Formula & Space group & Functional & Reflectance (λ = 450 nm) [%] & Reflectance (λ = 550 nm) [%] & Reflectance (λ = 633 nm) [%] & Reflectance (λ = 650 nm) [%] \\
\hline
Cu15Au4Ge & P4/mmm & r2SCAN meta-GGA & 56 & 64 & 72 & 74 \\